1. tetragonal Cu₃Ag in P4/nmm: PET-OMAD-S (machine-learned potential) lowest q = 0 optical phonon frequency ν_opt (minus sign if imaginary) 64.98 1/cm
2. rhombohedral ordered CdIn₁.₅Al₀.₅O₄ in R3̄m, germanium substitutional on indium (GeIn), site fraction 1/6: r2SCAN+rVV10 calculated largest gap near EF 1.513 eV, calculated E_LUMO − E_HOMO 0.000 eV
3. orthorhombic PtPdSi₄ in Fdd2: HISS volume 15.6 A^3/atom
4. monoclinic FeMn₂ in C2/c: MACE-MPA-0 (machine-learned potential) formation enthalpy -0.03 eV per atom
5. tetragonal Pd₂PtNi₇Ru₂ in I4mm: PBEsol magnetic moment per atom 0.23 μ_B/atom
6. tetragonal WFr₂OCl₅ in I4mm, sulfur substitutional on oxygen (SO), site fraction 1/4: LDA density of states within about 0.4 eV of the Fermi energy 0.364 states/eV per atom
7. corundum-type V2O3 in R-3c, (10-11) surface, 4.0 Å film: HISS largest on-site spin moment 1.456 μB
8. La8Rh3Co in R-3m, Sr substituting for La (next to 3 Rh), 1 in 16: HSE06 density of states within about 0.4 eV of the Fermi energy 0.759 states/eV per atom
9. orthorhombic Au₂CuLa in Cmcm: PBEsol density of states within about 0.4 eV of the Fermi energy 0.462 states/eV per atom, G_VRH 23.64 GPa, VRH Young's modulus 65.19 GPa, highest phonon frequency at q = 0 for the cell used in the calculation 163.9 1/cm, mixing energy relative to LaAu₃ and LaCu₃ in the P63/mmc structure -27.33 meV atom⁻¹, Poisson's ratio (Hill) 0.379
10. Ti3Nb2 in I4/mmm, (001) surface, 14.5 Å film: rev-vdW-DF2 density of states within about 0.2 eV of the Fermi energy 1.761 states/eV per atom
11. InSb3SeTe5 in R3m, Hg substituting for In, 1 in 4: rVV10 density of states within about 0.4 eV of the Fermi energy 0.333 states/eV per atom
12. Ag2Al in C2/c, (001) surface, 9.2 Å film: r2SCAN+SOC density of states within about 0.2 eV of the Fermi energy 0.343 states/eV per atom